Computed values

Formula & Space group & System & Functional & Remark & Result \\
\hline
SO3 & P21/c & B substituting for S, 1 in 8 & r2SCAN+rVV10 & - & unit-cell parameter a 6.021 Å; b-axis lattice constant 4.039 Å; cell parameter along the c axis 8.775 Å; avg. dopant–NN distance (2 neighbors) 1.443 Å; change in cell volume per atom -1.332 % \\
Rb4OBr2 & No. 139 & (001) surface plane, 8.5 Å film & DFT-HSE06 & - & calculated energy gap 2.0 eV \\
LaYNb2O8 & I-4 & - & LAK & doubtful: it includes the strain energy of another functional's geometry & mixing energy relative to LaNbO4 and YNbO4 in the I41/a structure 14.31 meV atom⁻¹ \\
LaMg2 & No. 194 & Pb replacing Mg (site 1 of 2), 1 in 24 & DFT-r2SCAN & - & substitution energy E_sub -1.1 eV \\
PdNb8 & No. 69 & - & PET-OMAD-S (machine-learned potential) & - & volume 17 Å3/atom \\
BiCa4Te2Br & No. 139 & Sb replacing Te, 1 in 10 & DFT-r2SCAN & doubtful & net spin magnetization integrated over the cell 0.247 μ_B; maximum local spin moment 0.044 μ_B \\
PtCuZn3Sn2 & P63/mmc & Pb substituting for Sn, 1 in 12 & DFT (LDA) & - & density of states within about 0.4 eV of the Fermi energy 0.265 states/eV per atom \\
ZrCo3Ni3Ge6 & P31m & neutral Ni vacancy, 39-atom cell, from the pure elements & DFT-r2SCAN & - & E_f 0.8 eV \\
Ge3Si & P3 & - & DFT-HSE06 & - & calculated largest spacing between adjacent energy levels near the Fermi level 0.872 eV; calculated HOMO-LUMO gap 0.872 eV \\
In2Pd4ZrHf & No. 187 & neutral Zr vacancy, 32-atom cell & DFT-HSE06 & - & density of states within about 0.4 eV of the Fermi energy 0.500 states/eV per atom \\
La5CS4 & No. 87 & (110) surface plane, 19.3 Å film & vdW-DF2 & - & work function Φ 2.9 eV \\
Ti4N3 & No. 139 & - & GFN1-xTB (tight binding) & - & bulk modulus 213 GPa \\
Ni5Sn7 & I4mm & Bi substituting for Sn (site 3 of 3), 1 in 21 & r2SCAN+SOC & doubtful: it includes the strain energy of another functional's geometry & substitution energy E_sub 1.0 eV \\
ZrSrPI & No. 160 & - & DFT-PBEsol & - & heat of formation -1.2 eV/atom \\
HgAg2SiS3Te & No. 8 & (010) surface plane, 4.0 Å film & vdW-DF3-opt1 & doubtful: it includes the strain energy of another functional's geometry & specific surface energy 0.4 J m-2 \\
Pd3NiSb8 & R-3 & (0001) surface, 3.7 Å film & DFT-HSE06 & doubtful & density of states within about 0.2 eV of the Fermi energy 0.275 states/eV per atom \\
Cu4Si & No. 87 & - & DFT-r2SCAN & - & bulk modulus 166 GPa \\
TlPt5P & No. 123 & neutral interstitial N atom, 28-atom cell, from the pure elements & r2SCAN+rVV10 & doubtful: it includes the strain energy of another functional's geometry & E_f 2.6 eV \\
orthorhombic perovskite lanthanum yttrium oxide & - & (100) surface plane, 12.1 Å film & vdW-DF-cx & doubtful: it includes the strain energy of another functional's geometry & specific surface energy 1.3 J m-2 \\
Ge3C & No. 44 & - & DFT-PBEsol & - & density of states within about 0.2 eV of the Fermi energy 0.288 states/eV per atom \\
In5NiPd6 & No. 71 & - & DFT-PBEsol & - & lowest optical-branch frequency at the BZ center (negative for an imaginary mode) 51.02 cm⁻¹ \\
half-Heusler RhHfAs & - & (110) surface plane, 12.7 Å film & DFT (LDA) & - & work function Φ 4.2 eV \\
Ni2Ti & No. 194 & (10-10) surface plane, 12.2 Å film & DFT-HSE06 & - & calculated energy gap 0.0 eV \\
cesium hydrogen sulfide & No. 87 & Bi replacing S, 1 in 8 & DFT-PBEsol & doubtful: the moment doesn't fit the electron count, so bands are partly filled on this k-mesh & net spin magnetization integrated over the cell 0.667 μ_B; maximum local spin moment 0.182 μ_B \\